DFT results

With PBEsol ΔSCF on r2SCAN+rVV10 geometries, we obtain for a surface Ga atom (bonded to 5 O; 4.4 Å below the adsorbate-free surface's top heavy atom) beside intact adsorbed AlMe2Cl on non-crystalline InGaZnO4 carrying 6.9 OH per nm² of surface (coverage 0.86 per nm²) (remark: its lab check passed, but had no case like this; one small patch, and a learned potential made the glass; the surface is metastable, as it has a lower form; a bond of the surface opens) a core-level Ga 2p3/2 binding-energy shift (relative to the substrate's own line) of 0.28 eV.
Calculations on one impact of a neutral 25 eV F atom on bare Ru(0001) surface (incident along the normal, aimed at a point 0.1 Å from the highest Ru atom, on a line that passes 0.10 Å from Ru at the top and 1.48 Å from Ru 2.0 Å below the top, slab at 0 K, depths below the host's highest atom, negative above it) with r2SCAN molecular dynamics (remark: one trajectory, not a mean) yield a kinetic energy of the slab (at 25.4 fs) of 9.58 eV, a kinetic energy of the slab (at 66 fs) of 4.77 eV and a kinetic energy of the slab (at 107.6 fs) of 3.57 eV.
Calculations on an O atom (bonded to 2 In and 2 Zn; to 2 In and 1 Zn without the defect; 3.46 Å from the defect) at an O vacancy holding one H (charge -1; as H on metal; the missing O was bonded to 1 In, 1 Ga and 2 Zn; nearest metals Zn at 1.6 Å, In at 1.6 Å, Zn at 2.1 Å, Zn at 2.4 Å and Ga at 2.9 Å) in amorphous 1:1:4 indium-gallium-zinc oxide with r²SCAN (remark: such values missed their lab check; a learned potential made the glass; it may ionize in a larger cell; metals trap two of the electrons, and in HSE06 such forms are almost never as stable as charge +1; the sign means little, as η is near 1) yield a quadrupole coupling C_Q of ¹⁷O of 1.42 MHz and a field-gradient asymmetry η of 0.95.
Calculations on a free-standing 1.81 nm thick (110) film of MoSi2 (I4/mmm) (8 atomic layers, with 5.6 F atoms/nm² adsorbed in an ordered layer on the top face) with r²SCAN yield a height of F above the film's highest atom of 1.66 Å and a shortest distance from adsorbed F to Si of 1.66 Å.
Calculations on Ru interstitial in a-AlN (charge -1, Fermi level at mid-gap, mean over cells' lowest sites) with r2SCAN+rVV10 on r2SCAN geometries (remark: not checked against measurements; a learned potential made the glass) yield a solution energy (against bulk Ru) of 3.20 eV and a solution energy (against a free Ru atom) of -3.47 eV.
With transition-state theory on RPBE//r2SCAN+rVV10, we obtain for the ligand transfer F* + TiCl4 → Cl* + TiFCl3, which hands Cl to a top Al atom (originally bonded to 2 O and 2 F) on amorphous Al2O3 with 7.2 F/nm² (1.11 nm² cell) (remark: r2SCAN+rVV10 missed its lab check on barriers; a higher saddle may lie on the way; a lower path may exist; much of the barrier may be the way back from a partly reacted state; one patch of a glass that a learned potential made; the products lie above the transition state; the surface is metastable, as it has a lower form; this method's largest rise lies between other states) a log10 of the rate of crossing the barrier in s⁻¹ (from the gas at 1 Torr, per free site, 150 °C) of -8.3, a log10 of the rate of crossing the barrier in s⁻¹ (from the gas at 1 Torr, per free site, 250 °C) of -6.7 and a log10 of the rate of crossing the barrier in s⁻¹ (from the gas at 1 Torr, per free site, 350 °C) of -5.6.
With LDA, we obtain for zinc blende AlN co-doped with 16.7% B and 16.7% Y on the cation sites (stress-free, one quasi-random Al32B8Y8N48 cell) (remark: not checked against measurements) an energy relative to the wurtzite phase of 52.7 meV per formula unit.
Calculations on Os at an interstitial site in diamond cubic Si (charge 0, spin 1, about Td symmetry, nucleus: Si with 4 Si at 2.32 to 2.39 Å and 1 Os at 2.45 Å, 2.45 Å from the atom with the most spin, mean of 4 alike) with HSE06 yield a net spin on the atom (in its Voronoi cell) of 0.148 electrons, a net s spin on the atom (in its PAW sphere) of 0.004 electrons, a net p spin on the atom (in its PAW sphere) of 0.060 electrons and a net d spin on the atom (in its PAW sphere) of -0.001 electrons.
Calculations on one H2O molecule in glassy HfSiO4 (at one cell's lowest site, centred 2.52 Å from the nearest atom of the undisturbed glass, closest contact H to O 2.16 Å) with r2SCAN on r2SCAN+rVV10 geometries (remark: not checked against measurements; a learned potential made the glass; for the intact gas, which may also react with the glass) yield a solution energy (from the free gas, negative if bound) of -1.19 eV.
With r²SCAN, we obtain for a Zr substitutional on Co in cubic CoSi (P2_13, No. 198) (remark: it's magnetic in only some functionals) a relaxation volume (216-site supercell) of 17.7 Å³, a distance from the defect atom to the nearest Si atom of 2.51 Å, a displacement of the Zr defect atom from the center of its site of 0.07 Å and a Bader charge of the Zr defect atom of 1.38 e.
With r²SCAN, we obtain for an In atom (bonded to 6 O; 3.95 Å from the defect) at interstitial H (charge -1; as a hydroxyl; nearest metals Ga at 2.3 Å, In at 2.7 Å, In at 2.7 Å, Zn at 3.1 Å and In at 3.2 Å) in amorphous 3:1:2 indium-gallium-zinc oxide (remark: such values missed their lab check, which had only other elements; a learned potential made the glass; metals trap two of the electrons, and in HSE06 such forms are almost never as stable as charge +1; includes a lasting rearrangement of the glass) a quadrupole coupling C_Q of ¹¹⁵In of -251 MHz and a field-gradient asymmetry η of 0.41.
Calculations on gaseous TaCl(NH2) (name: amidochlorotantalum) with ωB97X-D3(BJ) (remark: a ground state's spin is unsure) yield a Ta-Cl distance of 2.285 Å, a Ta-N distance of 1.945 Å and a Cl-Ta-N angle of 147 degrees.
Calculations on a gain peak (mostly the O-H stretch of weakly hydrogen-bonded OH bonded to two Hf) in the infrared difference spectrum (after less before, reacting groups only, field normal to the surface, 20 cm-1 line width) of the step O-H* + HfI4 → O-HfI3* + HI on hydroxylated monoclinic HfO2(-111), with 2.3 terminal OH and 2.3 bridging OH per nm² (1.3 nm² cell) with r2SCAN+rVV10 (remark: not checked against measurements; the product may have lower forms) yield an infrared intensity gained (per cell, as that of one line of the same height) of 2.1 km/mol.
Calculations on the gas-phase dissociative ionization e⁻ + YH(NHMe)2 → YH(NHMe)⁺ + NHMe + 2 e⁻ with r2SCAN-D4//ωB97X-D3(BJ) (remark: not checked against measurements) yield a thermochemical threshold energy at 0 K of 9.32 eV.
Calculations on an originally bare m-ZrO2(-111) slab with 10.5 S atoms/nm² substituted on O sites (1.33 nm² cell) with HSE06//r2SCAN+rVV10 (remark: a rebuilt layer, which a real surface needn't reach) yield a highest occupied level of the slab's upper half (relative to vacuum) of -7.14 eV and a lowest unoccupied level of the slab's upper half (relative to vacuum) of -4.47 eV.
Calculations on the reaction O-H* + RuCp2 → O-Ru(C5H5)* + CpH (RuCp2 = bis(cyclopentadienyl)ruthenium) at a full inhibitor layer of trimethoxy(propyl)silane (bound by Si(nPr)(OMe)3 + H* → SiC5H13O2* + CH4O; 2.8 per nm²), less one molecule per cell, on non-crystalline SiO2 with 4.1 surface OH groups per square nanometer (1.45 nm² cell, gas at 10 Pa) with transition-state theory on ωB97M-V//r2SCAN+rVV10 (remark: not checked against measurements; one patch of a glass that a learned potential made; the slab has a lower form; with estimated vibrations) yield a log10 of the net rate per site in s⁻¹, ignoring competing reactions (150 °C) of -23.4, a log10 of the net rate per site in s⁻¹, ignoring competing reactions (250 °C) of -19.1 and a log10 of the net rate per site in s⁻¹, ignoring competing reactions (350 °C) of -16.1.